Simulation summary

r2SCAN meta-GGA predicts that the (10-12) surface of Hf2TiN3 (space group P-3m1) (slab: large) has an adsorption energy of O by r2SCAN of -1.73 eV.
r2SCAN meta-GGA predicts that YPd4(105) surface (space group Imma, No. 74) has an adsorption energy of O by r2SCAN of 0.37 eV, an adsorption energy of CO by r2SCAN of -2.07 eV and an adsorption energy of O less that of CO by r2SCAN of 2.432 eV.
r2SCAN meta-GGA gives Fe13Pt3(001) surface (space group Amm2, No. 38) an adsorption energy of O by r2SCAN of -1.261 eV.
r2SCAN meta-GGA predicts that ErNiSn(101) surface (space group Pnma, No. 62) has an adsorption energy of O by r2SCAN of -2.32 eV, an adsorption energy of C by r2SCAN of 2.07 eV and an adsorption energy of C less that of O by r2SCAN of 4.39 eV.
r2SCAN meta-GGA gives the (100) surface of Li2CuO2 (space group Immm) (slab: large) an adsorption energy of O by r2SCAN of -0.28 eV.
r2SCAN meta-GGA gives MgPd4Au4(301) surface (space group I4/mmm, No. 139) an adsorption energy of O by r2SCAN of 1.244 eV, an adsorption energy of OOH by r2SCAN of 3.47 eV and an adsorption energy of O less that of OOH by r2SCAN of -2.23 eV.
r2SCAN meta-GGA predicts that the (111) facet of CaB6 (calcium boride) (space group Pm-3m, No. 221) has an adsorption energy of O by r2SCAN of -1.665 eV.
r2SCAN meta-GGA gives CuAsTe(100) surface (space group Pnma, No. 62) (slab: large) an adsorption energy of O by r2SCAN of 1.444 eV, an adsorption energy of OOH by r2SCAN of 4.29 eV and an adsorption energy of O less that of OOH by r2SCAN of -2.84 eV.
r2SCAN meta-GGA gives NdCo4Ga(10-10) surface (space group P6/mmm, No. 191) an adsorption energy of O by r2SCAN of -1.88 eV.
r2SCAN meta-GGA predicts that the (130) surface of Pd3Te2 (space group Cmcm) (slab: large) has an adsorption energy of O by r2SCAN of 2.26 eV, an adsorption energy of CO by r2SCAN of -0.51 eV and an adsorption energy of O less that of CO by r2SCAN of 2.773 eV.
r2SCAN meta-GGA gives CsCl-type MnZn(110) surface an adsorption energy of O by r2SCAN of -0.841 eV.
r2SCAN meta-GGA predicts that Ta6AlSb(100) surface (space group Pm-3, No. 200) (slab: large) has an adsorption energy of O by r2SCAN of -3.228 eV.
r2SCAN meta-GGA gives ReRh2Pt(102) surface (space group P4/mmm, No. 123) (slab: large) an adsorption energy of O by r2SCAN of -0.88 eV, an adsorption energy of CO by r2SCAN of -2.09 eV and an adsorption energy of O less that of CO by r2SCAN of 1.211 eV.
r2SCAN meta-GGA gives LaNi2Si(10-14) surface (space group R-3m, No. 166) (slab: large) an adsorption energy of O by r2SCAN of -2.56 eV.
r2SCAN meta-GGA gives TaMo2Be2 (space group P4/mbm, No. 127) an adsorption energy of O by r2SCAN of -2.74 eV and an adsorption energy of N less that of O by r2SCAN of 0.054 eV.
r2SCAN meta-GGA predicts that the (111) surface of TaGa (space group Cmcm) (slab: large) has an adsorption energy of O by r2SCAN of -1.56 eV.
r2SCAN meta-GGA gives Heusler Fe2MnSi(110) surface an adsorption energy of O by r2SCAN of -1.561 eV.
r2SCAN meta-GGA predicts that the (10-1) surface of Zr2TaC2 (space group C2/c) has an adsorption energy of O by r2SCAN of -3.383 eV.
r2SCAN meta-GGA predicts that Fe3Co3Si2(01-18) surface (space group R3m, No. 160) has an adsorption energy of O by r2SCAN of -0.813 eV.
r2SCAN meta-GGA gives the (11-20) surface of Fe8Ir (space group R-3) (slab: large) an adsorption energy of O by r2SCAN of -0.83 eV.
r2SCAN meta-GGA gives Fe8Ni(110) surface (space group I4/mmm, No. 139) (slab: large) an adsorption energy of O by r2SCAN of -1.125 eV.
r2SCAN meta-GGA gives the (110) surface of B2 YRh (space group Pm-3m) an adsorption energy of O by r2SCAN of -2.04 eV, an adsorption energy of C by r2SCAN of 1.54 eV and an adsorption energy of C less that of O by r2SCAN of 3.581 eV.
r2SCAN meta-GGA predicts that LaNi2ZnAl4(103) surface (space group Immm, No. 71) has an adsorption energy of O by r2SCAN of -1.602 eV.
r2SCAN meta-GGA predicts that the (010) surface of YZr4N5 (space group Immm) (slab: large) has an adsorption energy of O by r2SCAN of -1.299 eV.
r2SCAN meta-GGA gives Fe3Ga2(0001) surface (space group R-3m, No. 166) an adsorption energy of O by r2SCAN of -0.55 eV.
r2SCAN meta-GGA gives Ta3GeC2 (space group P63/mmc, No. 194) (remark: −3.30 eV on another face) an adsorption energy of O by r2SCAN of -2.356 eV.
r2SCAN meta-GGA predicts that Fe2CoAl(112) surface (space group P4/nmm, No. 129) (slab: large) has an adsorption energy of O by r2SCAN of -1.041 eV.
r2SCAN meta-GGA predicts that Fe2Pt3Al(103) surface (space group P4/mmm, No. 123) (slab: large) has an adsorption energy of O by r2SCAN of -0.343 eV.
r2SCAN meta-GGA gives LaCuSb2(101) surface (space group P4/nmm, No. 129) (slab: large) an adsorption energy of O by r2SCAN of -1.648 eV, an adsorption energy of OOH by r2SCAN of 1.55 eV and an adsorption energy of O less that of OOH by r2SCAN of -3.20 eV.
r2SCAN meta-GGA predicts that the (001) surface of Hf2Pt9Cd (space group P4/mmm) has an adsorption energy of O by r2SCAN of 1.43 eV, an adsorption energy of C by r2SCAN of 2.01 eV and an adsorption energy of C less that of O by r2SCAN of 0.578 eV.
r2SCAN meta-GGA predicts that MnFeCo2(100) surface (space group P4/mmm, No. 123) has an adsorption energy of O by r2SCAN of -1.021 eV.
r2SCAN meta-GGA gives the (010) surface of Rh6CuIn5 (space group Cmmm) (slab: large) an adsorption energy of O by r2SCAN of 1.04 eV.